| formula | symmetry | case | functional | remark | formation energy [eV/atom] |
|---|---|---|---|---|---|
| IrTaSi | #62 | - | DFT-PBEsol | - | -0.86 |
| Y2InGaO6 | R3 | - | MACE-MPA-0+D3(BJ) (machine-learned potential) | - | -2.78 |
| Ni2FeMnP2 | #31 | - | PET-OMat-S (machine-learned potential) | - | -0.53 |
| SnPbCs2I6 | #26 | - | PET-OMAD-S+D3(BJ) (machine-learned potential) | - | -1.32 |
| ordered ZnS0.8Te0.2 | #160 | - | DFT-PBEsol | - | -0.69 |
| MgO | - | sheet | DFT (LDA) | - | -2.60 |
| Ni3CoSi8 | #65 | - | DFT-PBEsol | - | -0.51 |
| Cu3Ni5 | I4/mmm | - | DFT-PBE | - | 0.04 |
| Co9WV2 | #160 | - | DFT-PBE | - | -0.14 |
| GaSr2SbO6 | #87 | - | MACE-MPA-0 (machine-learned potential) | - | -2.38 |
| SiNiGe | P63/mmc | - | DFT-PBE | doubtful: it includes the strain energy of another functional's geometry | 0.36 |
| Cd11NdEu2 | #71 | - | PBE+U | - | -0.25 |